Calculated properties

compound, symmetry, functional, result
Gd₂Si₂O₇ (gadolinium pyrosilicate), "P2₁/c, no. 14", r2SCAN, rms displacement along one axis at 0 K (Gd) 0.032 Å; rms displacement along one axis at 0 K (Si) 0.040 Å; rms displacement along one axis at 0 K (O) 0.055 Å
neodymium gallium oxide (Nd₃GaO₆), "Cmc2₁, no. 36", r2SCAN, rms displacement along one axis at 0 K (Nd) 0.031 Å; rms displacement along one axis at 0 K (Ga) 0.037 Å; rms displacement along one axis at 0 K (O) 0.056 Å